Calculated properties

Within rev-vdW-DF2 with HSE06 band edges, the point defect $\mathrm{Fe_{i}}$ in diamond cubic Si (with the pure elements as reservoirs) (remark: a lower state may be missing; not checked against measurements) is found to have a midgap formation energy of 1.46 eV and a favoured charge state with the Fermi energy at the middle of the band gap of 0.00 e.
The point defect $\mathrm{P_{Sb}}$ in AlSb in F$\bar{4}$3m, #216 (with the pure elements as reservoirs) was studied in HSE06 (remark: not checked against measurements), where its midgap formation energy equals -0.50 eV, its favoured charge state with the Fermi energy at the middle of the band gap equals 0.00 e and its defect formation energy of the 0 charge state for E$_{F}$ at the valence band edge equals -0.50 eV.
Within rev-vdW-DF2 with HSE06 band edges, the point defect $\mathrm{Zr_{Mo}}$ in 2H-MoSe$_{2}$ in P6$_{3}$/mmc, #194 (with the pure elements as reservoirs) (remark: not checked against measurements) is found to have a midgap formation energy of -1.16 eV and a favoured charge state with the Fermi energy at the middle of the band gap of -2 e.
The point defect $\mathrm{C_{Ga}}$ in wurtzite GaN (with the pure elements as reservoirs) was studied in HSE06 (remark: not checked against measurements), where its midgap formation energy equals 4.43 eV, its favoured charge state with the Fermi energy at the middle of the band gap equals 1 e and its defect formation energy of the +1 charge state for E$_{F}$ at the valence band edge equals 2.82 eV.
The point defect $\mathrm{Ru_{Al}}$ in wurtzite AlN in P6$_{3}$mc, #186 (with the pure elements as reservoirs) was studied in r2SCAN with HSE06 band edges (remark: not checked against measurements), where its midgap formation energy equals 6.69 eV and its favoured charge state with the Fermi energy at the middle of the band gap equals 1 e.
Within r2SCAN with HSE06 band edges, Sr on In's site in ZnInGaO4 in R3m (with the pure elements as reservoirs) (remark: not checked against measurements) is found to have a midgap formation energy of -0.44 eV and a favoured charge state with the Fermi energy at the middle of the band gap of -1 e.
The point defect $\mathrm{P_{O}}$ in Cu$_{2}$O in Pn$\bar{3}$m, #224 (with the pure elements as reservoirs) was studied in r2SCAN with HSE06 band edges (remark: not converged with the cell's size; not checked against measurements), where its midgap formation energy equals 2.46 eV and its favoured charge state with the Fermi energy at the middle of the band gap equals 0.00 e.
The point defect $\mathrm{K_{i}}$ in MgO in Fm$\bar{3}$m, #225 (with the pure elements as reservoirs) was studied in rev-vdW-DF2 with HSE06 band edges (remark: a lower state may be missing; not checked against measurements), where its midgap formation energy equals 9.71 eV and its favoured charge state with the Fermi energy at the middle of the band gap equals 1 e.